Within r²SCAN+rVV10, Cd(C2H6OS)2(SCN)2 [P-1] is found to have a closest H–C contact distance of 1.09 Å, a closest N–C contact distance of 1.17 Å, a closest O–S contact distance of 1.53 Å, a closest C–S contact distance of 1.63 Å and a closest N–Cd contact distance of 2.27 Å.